{"compound": "CsNdS2", "space_group": "P6_3/mmc, #194", "method": "r²SCAN+rVV10", "mass per unit volume [g/cc]": 4.60, "energy relative to competing phases [meV atom⁻¹]": -145}
{"compound": "Na3Fe2O5", "space_group": "P1, #1", "method": "DFT (r2SCAN)", "mass per unit volume [g/cc]": 3.40, "E_coh [eV atom⁻¹]": 4.33}
{"compound": "SrGa4", "space_group": "I4/mmm", "method": "DFT (r2SCAN)", "formation energy [eV atom⁻¹]": -0.48}
{"compound": "RbKTe3", "space_group": "Pmmn, #59", "method": "hybrid DFT (HSE06)", "computed direct band gap [eV]": 1.26}